DFT results

r2SCAN predicts that a neutral vanadium antisite on the Fe site in VFePt2 in No. 123 (supercell of 32 atoms) (remark: doubtful) has an average outward movement of the atoms coordinating the defect site of 0.016 Å and a largest host-atom relaxation distance of 0.026 Å.
HSE03 predicts that the (100) LaNb2Al4 surface in No. 139 (3.5 Å thick film) has an electron work function of 4.4 eV.
vdW-DF2 predicts that the (001) surface of TaRh2 in Cmcm (9.7 Å film) (remark: doubtful: it includes the strain energy of another functional's geometry) has a surface energy of 1.8 J/m2.
r2SCAN+rVV10 predicts that Pt-site Cu in La2PtAuZn4 in No. 38 (1 in every 4 substituted) has a D(E) averaged from about 0.4 eV below to about 0.4 eV above EF of 0.529 states/eV per atom.
vdW-DF-cx gives Te-site Bi in 1T-TiTe2 in No. 164 (1 in every 18 substituted) (remark: doubtful: it includes the strain energy of another functional's geometry) a substitution energy E_sub of 1.2 eV.
N12-SX gives the (10-10) MgTiN2 surface in No. 166 (3.5 Å thick film) an E_vac − E_CBM of 2.5 eV.
vdW-DF2 gives a neutral Ga vacancy (site 2 of 3) in Ga3AlNAs3 in No. 6 (supercell of 32 atoms) (remark: doubtful) a total spin magnetic moment of the cell of 0.264 μB and a largest local magnetic moment (spin contribution) of 0.042 μB.
SevenNet-0 (machine-learned potential) gives Sc3Co2Pd in P4/mmm (remark: without LO-TO splitting) a maximum zone-center phonon frequency (no LO-TO splitting) of 207 cm^-1.
r2SCAN gives the (010) Nb2TiVO8 surface in No. 65 (10.0 Å thick film) a mean nearest-neighbour (NN) spacing of 1.930 Å, a film thickness (nucleus to nucleus) of 9.264 Å and a minimum distance between any two atoms of 1.775 Å.
r2SCAN gives a neutral Ir antisite on the Sn site in Sr5IrSnN2 in No. 123 (supercell of 36 atoms) (remark: not the ground state; doubtful) a D(E) averaged from about 0.4 eV below to about 0.4 eV above EF of 0.353 states/eV per atom and a total spin magnetic moment of the cell of 9.475 μB.
PBEsol+DMFT gives a neutral Cr vacancy in CrAl in Fd-3m (32-atom cell) a largest long-lived d-shell local moment in the paramagnetic state of 1.239 μB and a maximum equal-time d-shell moment of 2.452 μB.
PBEsol predicts that Sn2Ge2S6SeTe in Cm has a density ρ of 4.818 g cm⁻³, a mean nearest-neighbour (NN) spacing of 2.497 Å, a unit cell dimension a of 12.40 Å, a unit-cell edge length b of 7.114 Å, a cell length c of 7.329 Å and a lattice parameter β (conventional cell) of 123.5 degrees.
r2SCAN+rVV10 gives Mn-site Zn in MnAu3Cu4 in No. 51 (1 in every 4 substituted) (remark: doubtful: it includes the strain energy of another functional's geometry) a substitution energy E_sub of 0.0 eV.
r2SCAN predicts that Cu-site Zn (site 2 of 5) in SrZrCu10 in No. 47 (1 in every 20 substituted) has a substitution energy E_sub of -0.3 eV.
OFR2 predicts that Al-site Cu (site 1 of 2) in D022 TiAl3 (1 in every 27 substituted) (remark: doubtful: it includes the strain energy of another functional's geometry) has a substitution energy E_sub of 1.1 eV.
HSE06 predicts that the (11-20) BaAuZnIn surface in No. 160 (4.5 Å thick film) (remark: doubtful: this k-mesh is coarse for a metal) has an E_vac − E_CBM of 3.4 eV.
PBEsol+DMFT predicts that a neutral Rh vacancy in FeRhPdZn in F-43m (32-atom cell) has a largest long-lived d-shell local moment in the paramagnetic state of 2.921 μB and a maximum equal-time d-shell moment of 3.024 μB.
HSE06+D3 predicts that a sheet of InTe in R-3m (3 layers) has an electron effective mass of 0.13 m_0.
HSE12 predicts that the (111) Nb2Ru6B surface in No. 225 (9.1 Å thick film) (remark: doubtful: it includes the strain energy of another functional's geometry) has a surface energy of 3.1 J/m2.
r2SCAN predicts that VGe2 in P6222 has a volume per atom of 14 Å³/atom.
HSEsol gives Mg-site Sn in MgAl2O4 spinel in No. 227 (1 in every 8 substituted) a theoretical widest DOS gap near the Fermi level EF of 3.780 eV and a theoretical energy separation between the highest filled and lowest empty states of 3.302 eV.
PBEsol predicts that the (100) TaNb2Ru5 surface in No. 55 (10.8 Å thick film) has a D(E) averaged from about 0.2 eV below to about 0.2 eV above EF of 0.782 states/eV per atom.
BEEF-vdW predicts that the (010) Pd6Cu5Ge surface in No. 65 (12.6 Å thick film) has an electron work function of 5.0 eV.
PBEsol gives the (10-10) TaMnGe surface in No. 189 (16.7 Å thick film) a surface energy of 2.7 J/m2.
PBEsol+DMFT predicts that PbRu2O6 in No. 162 has a largest long-lived d-shell local moment in the paramagnetic state of 0.773 μB, a maximum equal-time d-shell moment of 1.830 μB and a quasiparticle mass enhancement factor m*/mb of 1.843.
HSE06 gives the (001) Cs2CaF4 surface in No. 139 (7.4 Å thick film) a surface energy of 0.1 J/m2.
HSE06 predicts that the (0001) MnFe3 surface in No. 194 (3.9 Å thick film) (remark: doubtful: it includes the strain energy of another functional's geometry) has a surface energy of 1.7 J/m2.
PBEsol+DMFT predicts that the (110) surface of RhPdZnAl in P4mm (4.3 Å film) has a largest long-lived d-shell local moment in the paramagnetic state of 0.013 μB, a maximum equal-time d-shell moment of 1.048 μB and a quasiparticle mass enhancement factor m*/mb of 1.045.
HSE06 predicts that the (110) surface of Sc3HfCu2 in P4mm (4.5 Å film) has a magnetic moment per atom of 0.2 Bohr magnetons per atom.
HISS gives the (10-10) β-Na2ThF6 surface (10.4 Å thick film) (remark: doubtful: it includes the strain energy of another functional's geometry) a surface energy of 0.3 J/m2.
rVV10+U predicts that Li2MgCoF6 in No. 146 has a largest local magnetic moment (spin contribution) of 2.838 μB.
PBEsol gives Y4Cd4Al3Ga in No. 44 a D(E) averaged from about 0.4 eV below to about 0.4 eV above EF of 0.604 states/eV per atom.